## Cd2SnSiBi4 [I-4]
PBEsol results
cell volume per atom: 35.2 Å^3/atom

## Ba$_2$Sb$_2$Se$_5$ [P2$_1$/c, #14]
GW (G0W0@r2SCAN) results
calculated energy gap: 1.91 eV